{"compound": "AuAgMg₂", "space_group": "P4/mmm", "method": "r2SCAN", "absorption of a small sphere in water (400 to 700 nm) [μm²/μm³]": 8.8, "absorption of a small sphere in water (700 to 1350 nm) [μm²/μm³]": 2.4}
{"compound": "In₂Pd₃Ti₂", "space_group": "R-3m", "method": "r2SCAN", "absorption of a small sphere in water (400 to 700 nm) [μm²/μm³]": 13, "absorption of a small sphere in water (700 to 1350 nm) [μm²/μm³]": 4.8}